With r2SCAN, we obtain for LaAl2As3 (space group Cmc21) a V/N of 26.8 A^3/atom.
With r2SCAN, we obtain for the Ca23HfSn4O32 (0 1 1) surface (space group No. 38) a surface formation energy of 0.61 J/m².
Calculations on CaAl2ThO6 (space group No. 31) with PBE0 yield a V/N of 10.4 A^3/atom.
With r2SCAN+rVV10, we obtain for RuSbS (space group No. 4) a magnetic moment of 0.00 μB per atom.
Calculations on CoGeTe (space group No. 7) with r2SCAN yield a V/N of 18.1 A^3/atom.
Calculations on the (101) surface of BaNiO2 (space group Pnma) (no spin) with r2SCAN+rVV10 yield a surface formation energy of 1.42 J/m².
Calculations on MgZnBe2Se4 (space group No. 82) with r2SCAN+rVV10 yield a shear modulus G of 35 GPa and a Young's modulus of 89 GPa.
With r2SCAN, we obtain for NaSr6Nb16O32 (space group No. 25) a calculated density of 5.66 g cm⁻³, a decomposition energy ΔE_d (compound minus competing phases) of 51 meV per atom, an atomisation energy per atom of 6.54 eV atom⁻¹ and a total density of states (TDOS) at E_F of 0.11 per eV per atom.
Calculations on TaS2Br2 (space group No. 70) with r2SCAN yield a bulk modulus B of 28 GPa.
With r2SCAN, we obtain for RuRh7As4 (space group P-43m) a magnetic moment of 0.00 μB per atom.
With r2SCAN, we obtain for LiGdH2O (space group No. 62) a magnetic moment of 0.00 μB per atom.
Calculations on Mn5AlB4 (space group No. 47) with r2SCAN yield a bulk modulus B of 139 GPa.